Simulation summary

formula	space group	system	theory	remark	result	lab value
AuBaCu$_{3}$Te$_{2}$(1 0 $\bar{3}$) slab	P2$_{1}$/m	-	DFT (r2SCAN)	-	work function 3.8 eV	-
ordered Cs$_{0.875}$Li$_{0.125}$Pb	Pa$\bar{3}$	-	r2SCAN+rVV10	-	B$_{0}$ 12 GPa	-
Al$_{2}$Mg$_{2}$O$_{9}$Ta$_{2}$	P$\bar{3}$c1	temperature: 300, mass of: Ta, mass: 26.0	Boltzmann equation in r2SCAN, with Ta's mass set to 26	-	share of κ$_{lat}$ due to interband phonon tunnelling at room temperature (r2SCAN, Boltzmann equation, mass substitution on one element) 9.57 %; four-phonon scattering fraction for heat-carrying modes at room temperature from the Boltzmann transport equation with r2SCAN and an altered atomic mass for one element 3.7 %; phonon mean free path at 50% cumulative lattice thermal conductivity at room temperature (BTE, r2SCAN, one element's mass changed) 27.2 nm; r2SCAN phonon thermal conductivity in the a direction at room temperature from Boltzmann transport theory with one element's mass artificially altered 9.71 W/m·K; κ$_{L}$ along b at room temperature (r2SCAN, phonon BTE, modified mass for one element) 9.71 W/m·K; c-axis lattice thermal conductivity at room temperature from the Boltzmann transport equation in r2SCAN with the atomic mass of one element altered 12.98 W/m·K	-
La$_{2}$O$_{4}$Zn(1 1 0) slab	Pnma	-	DFT (r2SCAN)	-	surface energy 0.8 J/m²	-
AsRh$_{4}$Sc$_{3}$Te$_{3}$Ti	P$\bar{4}$2m	-	r2SCAN+rVV10	-	theoretical density 7.48 g/cm3; energy above the convex hull of competing phases 49 meV/atom; cohesive energy (E$_{coh}$) 5.37 eV per atom	-
Ba$_{4}$C$_{3}$Ca$_{2}$N$_{6}$O$_{9}$Si$_{3}$	C2/c	-	PBE0	-	magnetic moment 0.0 Bohr magnetons per atom	-
BaOSr$_{3}$Te$_{3}$(1 1 1) slab	P4/nmm	-	DFT (r2SCAN)	perhaps lowered by a distortion	surface energy 0.4 J/m²	-
Ba$_{2}$O$_{6}$SbSn(1 1 1) slab	Fm$\bar{3}$m	-	DFT (r2SCAN)	-	surface energy 0.4 J/m²	-
TiNbRu2	R-3m	-	DFT (r2SCAN)	-	magnetic moment 0.0 Bohr magnetons per atom	-
ordered CdAs$_{0.5}$P$_{0.5}$	P2$_{1}$/c	-	r2SCAN+rVV10	-	calculated bandgap energy 0.6 eV	-
LaHfSi4C2N5	Cmc21	-	DFT (r2SCAN)	-	formation energy per atom -1.2 eV per atom	-
Zn2SnP2Te	I-4m2	-	hybrid DFT (HSE06)	-	assured valence-band Fermi surface complexity factor N$_{v}$*K* from HSE06 0.8; assured hole density-of-states effective mass (HSE06) 0.30 m0; N$_{v}$*K* (electrons, HSE06) 1; m$_{e}$* (HSE06, lightest direction) 0.15 m0; HSE06 electron effective mass along the heaviest direction 0.19 m0; min[E$_{CB2}$(k) − E$_{CB1}$(k)] for k near the CBM (HSE06) 0.38 eV	-
Na2PtH4	I4/mmm	carriers: electrons	PBEsol, with the gap widened to HSE06's	-	high-frequency dielectric constant with the band gap corrected to the HSE06 value 3.3; static dielectric constant ε$_{0}$ with a scissor correction to the HSE06 gap 6.5	-
SiTe2	P21/c	-	DFT (r2SCAN)	-	theoretical density 4.36 g/cm3; energy above the convex hull of competing phases 5 meV/atom; cohesive energy (E$_{coh}$) 3.17 eV per atom	SiTe2 (CdI2 type, P-3m1): density 4.39 g/cm³ (pycnometry)
B$_{10}$C$_{10}$Cu$_{4}$I$_{5}$LiN$_{10}$	P1	-	r2SCAN+rVV10	-	cell volume per atom 14 A^3/atom	-
Rh$_{7}$Y$_{8}$	Pm$\bar{3}$m	-	DFT (r2SCAN)	-	theoretical density 7.46 g/cm3; energy above the convex hull of competing phases 29 meV/atom; cohesive energy (E$_{coh}$) 5.54 eV per atom; D(E$_{F}$) 0.54 per eV per atom	-
thallium(I) triiodide	P$\bar{3}$c1	-	r2SCAN+rVV10	-	cell volume per atom 38 A^3/atom	-
Ca4MgAl10C10	P-3m1	-	a photodiode's simulation (drift-diffusion, with HSE06's gap and AMSET on r2SCAN's bands)	-	photodiode f$_{3dB}$ 22.67 GHz; bandwidth-efficiency product (BEP) 22.66 GHz; saturation current density J$_{sat}$ 6296.9 A/cm²; quantum efficiency η at λ = 405 nm 100 %	-
ordered In$_{0.5}$Ga$_{0.5}$Sb(1 1 0) slab	I$\bar{4}$2d	-	r2SCAN+rVV10	-	surface energy 0.6 J/m²	-
Ni$_{5}$O$_{4}$S	P6$_{3}$/mmc	-	DFT (r2SCAN)	-	rigidity modulus 85 GPa; modulus of elasticity 221 GPa	-
MoTc$_{7}$Zr$_{4}$	P$\bar{3}$m1	spin-orbit: if heavy	DFT (r2SCAN)	-	logarithmic moment ω$_{log}$ of the Eliashberg spectral function at the r2SCAN level, after any spin-orbit correction 13.1 meV; defect-free London length λ$_{L}$ calculated with r2SCAN, including the spin-orbit correction if any 78 nm; clean-limit coherence length (r2SCAN, with any SOC correction) 11 nm; r2SCAN Fermi-surface spread of the superconducting gap Δ$_{k}$, including any spin-orbit correction 23 %; λ⟨ω²⟩ (r2SCAN, with any SOC correction) 346 meV²	-
Ge$_{4}$MgSn$_{3}$Te$_{8}$	R3m	-	r2SCAN+rVV10	-	static dielectric constant κ 468	-
Ca2PtInGaAs3	P-3m1	(0001) surface	r2SCAN+rVV10	-	surface energy 1.0 J/m²	-
As$_{3}$Cd$_{3}$Hg$_{3}$Se$_{12}$SnTl	R3	-	r2SCAN+rVV10	-	theoretical density 6.07 g/cm3; energy above the convex hull of competing phases 29 meV/atom; cohesive energy (E$_{coh}$) 2.69 eV per atom	-